First-principles data

optB88-vdW predicts that HfTaGe [I4/mmm, tetragonal] has an atomic volume of 18.6 Å³/atom.
PBE0 gives GaB2N2P [I-4m2] (on the lattice of AlB2N2P) a calculated direct band gap of 2.703 eV.
DFT-PBEsol gives cubic perovskite magnesium metastannate (remark: without LO-TO splitting) a maximum zone-center phonon frequency (no LO-TO splitting) of 783 1/cm.
DFT-r2SCAN predicts that Cd3HgSTe3 [P3m1] (-1.5% uniaxial strain along [11-20]) has an E(ε) − E(0) of 0.923 meV atom⁻¹ and a σ (uniaxial, tension positive) of -0.605 GPa.